Computed values

[RPBE] diffusion of the pair of substitutional W and a vacancy on Ni sites along the Σ3 (112)[1-10] symmetric tilt grain boundary in CsCl-type NiAl (remark: not checked against measurements): segregation energy from the same defect in bulk NiAl (negative if bound) = -0.44 eV